TM run on Rb2SrCaAsP in Pm, +1.5% uniaxial strain along [100] finished: mean electron mass = 0.25 electron masses
PBEsol run on Zr2N2Te in Immm, (001) biaxial strain, ε = +1% (remark: doubtful: the gap is so narrow that the bands may be inverted) finished: mean electron mass = 0.28 electron masses
HSE06 run on GaAlPAs in P3m1 finished: mean electron mass = 0.26 electron masses
HSE06+D3(BJ) run on C9H5N in P-1, 1 GPa (remark: doubtful) finished: mean electron mass = 2.05 electron masses